Q: What does r²SCAN give for LaCu₃Hf₄O₁₂ in Im-3?
A: The atomic volume is 11.8 Å³/atom.

Task: estimate the GGA-PBEsol result for MgTa₃C₄ in I4/mmm.
Answer: atomic volume 10.9 Å³/atom

Q: What does r²SCAN+U give for KMnO₂ in Pmc2₁?
A: The atomic volume is 13.8 Å³/atom.

Task: estimate the GGA-PBE result for SeS₂ (selenium disulfide) in C2 (non-spin-polarized).
Answer: atomic volume 33.5 Å³/atom